Calculations on NbPtAl (space group F-43m) with r²SCAN with spin-orbit coupling yield a share of Rashba's pattern in the conduction edge's spins in r2SCAN of 0.00 %, a share of the conduction edge's spins on one axis in r2SCAN of 50 %, an overall share of the conduction edge's spins on one axis in r2SCAN of 33 % and a valley splitting of the valence edge in r2SCAN of 0.000 meV.
Calculations on BaGd7Sc8O15F (space group Cm) with r²SCAN (remark: the magnetic order is undecided) yield a largest atomic moment of 6.87 μB, a magnetisation of 0.14 T and a lead of parallel spins over the best other order of -5 meV per magnetic atom.
Calculations on CuGa3Se5 (space group C222) with r²SCAN+rVV10 yield a net magnetic moment of 0.0 μB/atom.
With HSE06, we obtain for orthorhombic Ba2SiO4 (space group Pnma) a calculated least direct gap of 6.42 eV and a calculated band gap with spin-orbit coupling of 6.42 eV.
With r²SCAN, we obtain for a V(Zn)⁰ center in Al₄Cu₅LiMg₃Se₁₆Zn₄ (space group P1, triclinic) a change of the net moment by a vacancy of 0.97 μB.
Calculations on Li₂₄MgP₄Zn₇ (space group P3m1, trigonal) with r²SCAN yield a density of 2.49 g/cm³, an energy above competing phases of 37 meV/atom, a cohesive energy of 2.16 eV/atom and a states at Fermi level of 0.15 per eV per atom.
With r²SCAN, we obtain for H₂OZn (space group Pnma, orthorhombic) a calculated band gap of 3.7 eV.
Calculations on LiMo₆Na₃Se₈ (space group P1̄, triclinic) with r²SCAN yield a density of 5.86 g/cm³, an energy above competing phases of 15 meV/atom and a cohesive energy of 4.13 eV/atom.